The (110) surface of K3ReH6 (space group Fm-3m) (9.0 Å film) was studied in HSE (remark: doubtful), where its conduction band minimum below the vacuum level equals 1.5 eV.
Within HSE, the point defect Va_O× (next to 1 Ge and 2 Hf) in monoclinic ordered HfSn₀.₅Ge₀.₅O₄ (space group P2/m, no. 10) (24-atom cell, from the pure elements) (remark: doubtful: it includes the strain energy of another functional's geometry) is found to have an E_f of 5.1 eV.
The (11-20) surface of Co2AgAl (space group P3m1) (8.1 Å film) was studied in GGA-PBEsol, where its magnetization M equals 0.7 μB per atom.
The point defect Cd_Ag in tetragonal Ag₂ZnIn (space group I4/mmm, no. 139) (1 in 16) was studied in GGA-PBEsol, where its density of electronic states g(E) within roughly 0.4 eV on either side of the Fermi level equals 0.304 states/eV per atom.
Within SG4, monoclinic Sr₂N₂F (space group C2/c, no. 15) (remark: doubtful: it includes the strain energy of another functional's geometry) is found to have a heat of formation of -1.5 eV atom⁻¹.
The point defect Va_F× (6-fold site) in tetragonal Cs₂KZrOF₅ (space group I4mm, no. 107) (30-atom cell) was studied in HSE (remark: doubtful), where its total magnetization of the cell equals 0.500 Bohr magnetons and its highest spin magnetic moment among all atomic sites equals 0.030 Bohr magnetons.
Within GGA-PBEsol, Sn substituting for Cu in Ba2CuO3 (space group Immm) (1 in 5) is found to have a lattice parameter along the a axis of 3.716 Å, a lattice constant b of 4.285 Å, a lattice constant c of 12.94 Å, a ⟨d⟩ from the doped site to its 4 NNs of 2.031 Å and a relative change in volume per atom of 3.757 %.
Within r2SCAN+rVV10, a (11-20) slab of rhombohedral CoPt₃ (space group R-3m, no. 166) (8.2 Å film) is found to have a density of electronic states g(E) within roughly 0.2 eV on either side of the Fermi level of 0.961 states/eV per atom, a spin polarisation in the vicinity of the Fermi level of -42.32 % and a highest spin magnetic moment among all atomic sites of 2.295 Bohr magnetons.
tetragonal MgRh₂Zn₂ (space group P4/mbm, no. 127) was studied in PET-OMat-S (machine-learned potential), where its bulk modulus B equals 131 GPa.
Within PET-OMat-S+D3(BJ) (machine-learned potential), Zn4As5P3 (space group P1) is found to have a Hill-averaged shear modulus GH of 36.20 GPa, an isotropic Young's modulus in the Voigt–Reuss–Hill (VRH) scheme of 91.25 GPa, a max. Γ phonon freq. (computed cell) of 377.9 cm^-1, an enthalpy of mixing ΔH_mix from the Pna21 end members ZnP₂ and ZnAs₂ of 19.43 meV per atom, a polycrystalline Poisson's ratio ν (Hill average) of 0.260 and a longitudinal sound velocity vl (polycrystalline) of 4.929 km s⁻¹.
InGaAsSb (space group P4mm) was studied in BEEF-vdW, where its density of electronic states g(E) within roughly 0.4 eV on either side of the Fermi level equals 0.398 states/eV per atom.
Within r2SCAN+D3(BJ), a sheet of monoclinic NbWS₃Se (space group P2₁/m, no. 11) (2 layers) is found to have an average nearest-neighbor distance ⟨dNN⟩ of 2.436 Å, a thickness t measured between outermost atomic centres of 9.429 Å and a mean interlayer distance of 6.125 Å.
Within GGA-PBEsol, the point defect B_C in trigonal FeAg₃C₆N₆ (space group P-31m, no. 162) (1 in 12) is found to have a lattice parameter along the a axis of 6.867 Å, a lattice constant c of 7.133 Å, a d_avg (doped site to nearest atom) of 1.288 Å and a relative change in volume per atom of 1.068 %.
A (100) slab of tetragonal LaCuCoP₂ (space group I-4m2, no. 119) (3.9 Å film) was studied in HSEsol, where its density of electronic states g(E) within roughly 0.2 eV on either side of the Fermi level equals 0.237 states/eV per atom.
trigonal PdNi₃In₆ (space group P3m1, no. 156) was studied in SevenNet-0 (machine-learned potential), where its Hill-averaged shear modulus GH equals 18.35 GPa, its isotropic Young's modulus in the Voigt–Reuss–Hill (VRH) scheme equals 51.76 GPa, its single-crystal elastic constant C11 equals 115.4 GPa, its single-crystal elastic constant C12 equals 85.46 GPa, its single-crystal elastic constant C13 equals 80.25 GPa and its single-crystal elastic constant C33 equals 147.0 GPa.
Within PET-OMat-S (machine-learned potential), a neutral Ir vacancy (site 2 of 3) in La4Ir3Cu (space group Pmm2) (32-atom cell, from the pure elements) is found to have an E_f of 1.0 eV.
Mn substituting for Cd (next to 1 S and 3 Te) in MgCdSTe (space group R3m) (1 in 8) was studied in r²SCAN, where its total magnetization of the cell equals 5 Bohr magnetons and its highest spin magnetic moment among all atomic sites equals 4.311 Bohr magnetons.
Within GGA-PBEsol, the point defect As_Te (site 1 of 2) in trigonal ordered ZnS₀.₃₇₅Se₀.₃₇₅Te₀.₂₅ (space group P3m1, no. 156) (1 in 6) is found to have a substitutional energy of 0.6 eV.
A (10-10) slab of hexagonal CaAgBi (space group P6₃mc, no. 186) (4.2 Å film) was studied in DFT-LDA (remark: doubtful: it includes the strain energy of another functional's geometry), where its surface energy σ equals 0.9 J/m^2.
A (010) slab of eta-AuSn₄ (space group Ccce, no. 68) (17.6 Å film) was studied in SOGGA, where its vacuum work function equals 4.0 eV.
Within GGA-PBEsol, cubic V₁₂Ir₃Rh (space group Fm-3, no. 202) is found to have a heat of formation of -0.5 eV atom⁻¹.
monoclinic Hf₅TaC₆ (space group C2/m, no. 12) was studied in PET-OMAD-S (machine-learned potential) (remark: without LO-TO splitting), where its highest phonon wavenumber at q = 0 (without LO–TO splitting) equals 689 cm^-1.
Within HSE06+D3(BJ), the point defect Cd_Sb in rhombohedral Sb₂STe₂ (space group R-3m, no. 166) (1 in 14) (remark: doubtful: it includes the strain energy of another functional's geometry) is found to have a substitutional energy of -0.2 eV.
Within HSE, tetragonal RhCo (space group I4₁/amd, no. 141) is found to have a magnetization M of 1.6 μB per atom.
A (100) slab of tetragonal BeHg₃Te₄ (space group I-42m, no. 121) (6.3 Å film) was studied in r²SCAN, where its ionization potential (IP) equals 5.5 eV.
The (0001) surface of CaMg3Cu3 (space group P63/m) (10.6 Å film) was studied in SG4, where its density of electronic states g(E) within roughly 0.2 eV on either side of the Fermi level equals 0.427 states/eV per atom.
The point defect Va_Sr× (4-fold site) in orthorhombic Sr₅Ag₂In (space group Fmmm, no. 69) (32-atom cell, from the pure elements) was studied in PET-MAD-S 1.6 (machine-learned potential), where its E_f equals 0.9 eV.
Al substituting for Hg in Hg2Zn5Se7 (space group Imm2) (1 in 4) was studied in MACE-MPA-0 (machine-learned potential), where its substitutional energy equals -0.8 eV.
The point defect S_C (site 1 of 3) in monoclinic Hf₃Zr₂C₃N₂ (space group Cm, no. 8) (1 in 9) was studied in r²SCAN, where its lattice parameter along the a axis equals 5.722 Å, its lattice constant b equals 3.301 Å, its lattice constant c equals 13.58 Å, its ⟨d⟩ from the doped site to its 6 NNs equals 2.524 Å and its relative change in volume per atom equals 2.694 %.
Within r²SCAN, a (001) slab of orthorhombic AuSn (space group Pnma, no. 62) (5.6 Å film) is found to have a density of electronic states g(E) within roughly 0.4 eV on either side of the Fermi level of 0.484 states/eV per atom.
A (11-20) slab of hexagonal Sc₂SbSe (space group P-6m2, no. 187) (9.8 Å film) was studied in mBEEF, where its density of electronic states g(E) within roughly 0.2 eV on either side of the Fermi level equals 0.471 states/eV per atom.
A (101) slab of tetragonal W₃RuIr₂ (space group P4/mmm, no. 123) (5.4 Å film) was studied in r²SCAN, where its surface energy σ equals 3.1 J/m^2.